{"formula": "Be1 S2 Se1 Zn2", "sg": "P3m1", "xc": "SOGGA11", "volume per atom [Å3/atom]": 19.2}
{"formula": "Ag1 Li1 O4 S1", "sg": "I-4", "xc": "PBEsol", "volume per atom [Å3/atom]": 13.8}
{"formula": "In3 Ru1", "sg": "P42/mnm", "case": "(110) in-plane biaxial strain of +1%", "xc": "r2SCAN", "volume per atom [Å3/atom]": 22.8}
{"formula": "Hf1 Mo2 N1", "sg": "P4/nmm", "xc": "PBEsol", "volume per atom [Å3/atom]": 13.5}
{"formula": "S4 Te2 Zr3", "sg": "P3m1", "case": "(0001) in-plane biaxial strain of -2%", "xc": "HSE06+D3(BJ)", "volume per atom [Å3/atom]": 22.8}
{"formula": "Li1 O6 Sc1 Sn2", "sg": "R3", "xc": "r2SCAN", "volume per atom [Å3/atom]": 11.5}
{"formula": "Ge1 O8 Ti3", "sg": "Pmmm", "xc": "r2SCAN+D3(BJ)", "volume per atom [Å3/atom]": 10.1}
{"formula": "O6 Pd1 Y2 Zn1", "sg": "R-3", "xc": "HSE06", "volume per atom [Å3/atom]": 11.7}
{"formula": "Hf2Al", "sg": "P63/mmc", "xc": "LAK", "volume per atom [Å3/atom]": 20.3}
{"formula": "ordered In0.5Al0.5N", "sg": "P3m1", "case": "(11-20) in-plane biaxial strain of -1%", "xc": "PET-MAD-S 1.6 (machine-learned potential)", "volume per atom [Å3/atom]": 12.7}
{"formula": "F1 S1 Sc1", "sg": "Pnma", "xc": "r2SCAN", "volume per atom [Å3/atom]": 16.2}
{"formula": "Al3 In2 Ir1 Sc3", "sg": "P-62m", "xc": "PET-OMAD-S (machine-learned potential)", "volume per atom [Å3/atom]": 19.1}
{"formula": "Cu4 Nb1", "sg": "I4/m", "xc": "PBEsol", "volume per atom [Å3/atom]": 12.6}
{"formula": "Al1 Pd8", "sg": "I4/mmm", "xc": "PBEsol", "volume per atom [Å3/atom]": 14.4}
{"formula": "Ga1 Ir7", "sg": "Fm-3m", "xc": "r2SCAN+rVV10", "volume per atom [Å3/atom]": 14.1}
{"formula": "Be3 Hg1 S2 Se2", "sg": "Pmm2", "xc": "PBEsol", "volume per atom [Å3/atom]": 17.9}